Calculated properties

hexagonal Ca2Pt7Al12 (P-6) by r2SCAN → ρ × λ (worst axis) 36.5 ×10⁻¹⁶ Ω m²
tetragonal Hf5Te4 (I4/m) by r2SCAN → ρ × λ (worst axis) 24.6 ×10⁻¹⁶ Ω m²
monoclinic Ba6NiAu3 (P21/c) by r2SCAN → ρ × λ (worst axis) 56.4 ×10⁻¹⁶ Ω m²
orthorhombic Hf2AlSi (Amm2) by r2SCAN → ρ × λ (worst axis) 18.6 ×10⁻¹⁶ Ω m²
orthorhombic Hf3Rh2Si3 (Cmcm) by r2SCAN → ρ × λ (worst axis) 20.8 ×10⁻¹⁶ Ω m²
Zr5SbAs2 (I4/mcm) by r2SCAN → ρ × λ (worst axis) 43.1 ×10⁻¹⁶ Ω m²
tetragonal NbPd12Au3 (P4/mmm) by r2SCAN → ρ × λ (worst axis) 19.9 ×10⁻¹⁶ Ω m², transport spin polarization Pt 2 %
triclinic Au6GaGe (P-1) by r2SCAN → ρ × λ (worst axis) 14.5 ×10⁻¹⁶ Ω m²
monoclinic La3Rh4In7 (C2/m) by r2SCAN → ρ × λ (worst axis) 47.8 ×10⁻¹⁶ Ω m²
tetragonal ordered SrGa0.5Al3.5 (P-4m2) by r2SCAN → ρ × λ (worst axis) 77.6 ×10⁻¹⁶ Ω m²
orthorhombic Ti6TaCo5 (Immm) by r2SCAN → ρ × λ (worst axis) 21.6 ×10⁻¹⁶ Ω m², transport spin polarization Pt 18 %
triclinic LaAu3Sb2 (P-1) by r2SCAN → ρ × λ (worst axis) 98.8 ×10⁻¹⁶ Ω m²
Pd4Cu3As (I4/mmm) by r2SCAN → ρ × λ (worst axis) 16.5 ×10⁻¹⁶ Ω m²
rhombohedral BaLa2Rh9 (R-3m) by r2SCAN → ρ × λ (worst axis) 16.0 ×10⁻¹⁶ Ω m²
ScAu2Zn4 (P42/mnm) by r2SCAN → ρ × λ (worst axis) 19.1 ×10⁻¹⁶ Ω m²
rhombohedral In4Sn3 (R-3m) by r2SCAN → ρ × λ (worst axis) 11.3 ×10⁻¹⁶ Ω m²
Cu2MgAlS4 (I-42m) by r2SCAN → ρ × λ (worst axis) 90.8 ×10⁻¹⁶ Ω m², transport spin polarization Pt -85 %
tetragonal La4Mg (I4/mmm) by r2SCAN → ρ × λ (worst axis) 34.5 ×10⁻¹⁶ Ω m², transport spin polarization Pt -11 %
hexagonal Y3RhPd2Sn3 (P-62m) by r2SCAN → ρ × λ (worst axis) 45.6 ×10⁻¹⁶ Ω m²
Ba2InSnS5 (Cmc21) by r2SCAN+rVV10 → ρ × λ (worst axis) 311 ×10⁻¹⁶ Ω m²
MnFe2Pt5 (Cmmm) by r2SCAN → ρ × λ (worst axis) 30.1 ×10⁻¹⁶ Ω m²
orthorhombic ordered Sr0.5Ca0.5Pd5 (Pmmm) by r2SCAN → ρ × λ (worst axis) 13.8 ×10⁻¹⁶ Ω m²
orthorhombic La2Ni5Cu5 (Pmmm) by r2SCAN → ρ × λ (worst axis) 20.1 ×10⁻¹⁶ Ω m²
orthorhombic Sc4InS2 (Cmcm) by r2SCAN → ρ × λ (worst axis) 46.3 ×10⁻¹⁶ Ω m²